First-principles data

gurimite (barium orthovanadate), -1.5% biaxial strain in the (0001) plane, other dimensions held by PBEsol → minimum optical phonon frequency ω_min at the Γ point (imaginary modes negative) 37.49 1/cm, relative permittivity ε_r (electronic contribution, averaged over directions) 4.108, isotropically averaged refractive index n(λ → ∞) 2.027, birefringence Δn (n_e − n_o) 0.012